Calculated properties

When the reaction Ti(N(CH3)2)2Cp(NH)* → Ti(N(CH3)2)2(Cp)* + NH* on N/Ti-terminated TiN(100) is calculated with optB88-vdW//rev-vdW-DF2 (remark: this method puts whole depositions too far uphill), the surface reaction energy ΔE, each adsorbate in its own cell is 0.76 eV.

We ran optB88-vdW//rev-vdW-DF2 on bond scission in SiH2Br* yielding SiHBr* + H* on Si-terminated TiSi(210) (axes chosen so that b < c < a) (remark: not checked against measurements) and found that its surface reaction energy ΔE, each adsorbate in its own cell is 0.14 eV.

When the decomposition of surface-bound CH3CH2CH2 to surface-bound CH3CHCH2 and hydrogen adatom on Rh(211) is calculated with optB88-vdW//rev-vdW-DF2 (remark: not checked against measurements), the surface reaction energy ΔE, each adsorbate in its own cell is -0.47 eV.

When TaNF3* dissociation into TaF3* and N* on the N-terminated ε-TaN(10-11) surface is calculated with rev-vdW-DF2 (remark: this method puts whole depositions too far uphill), the surface reaction energy ΔE, each adsorbate in its own cell is 0.92 eV.

We ran rev-vdW-DF2 on NH_ads → H_ads + N_ads on NbSi2(10-12), Si-terminated (remark: not checked against measurements; the surface itself rearranges) and found that its surface reaction energy ΔE, each adsorbate in its own cell is 0.18 eV.

We ran r²SCAN+rVV10//rev-vdW-DF2 on CH3N(CH3)CH2CHN(CH3)CH3(a) → CH3N(CH3)CH2CHN(CH2)CH3(a) + H(a) on CoAl(110)-Al/Co (remark: not checked against measurements; the slab's lower magnetic state isn't used) and found that its surface reaction energy ΔE, each adsorbate in its own cell is -0.52 eV.

We ran RPBE//rev-vdW-DF2 on the elementary step c-[SiSiSi]* → SiSiSi* on Ru(10-15) (remark: not checked against measurements; an adsorbate's atoms are at most weakly bonded to each other) and found that its surface reaction energy ΔE, each adsorbate in its own cell is -0.84 eV.

We ran RPBE//rev-vdW-DF2 on the reaction H2* + O* → OH* + H* on Si-terminated hexagonal MoSi2(10-11) (remark: not checked against measurements) and found that its surface reaction energy ΔE, each adsorbate in its own cell is -0.32 eV.